Li2BaSrBi2 (C2/m, no. 12)
functional: PET-OMat-S (machine-learned potential)
volume per atom: 32 Å3/atom

SnGeC2 (Amm2, no. 38)
functional: PET-OMat-S (machine-learned potential)
volume per atom: 20 Å3/atom

Cd3Zn3S2TeSe3 (Pm, no. 6)
functional: DFT (r2SCAN)
volume per atom: 25 Å3/atom

Y2FeAl2Ga4 (I4/mmm, no. 139)
functional: DFT-PBEsol
volume per atom: 18 Å3/atom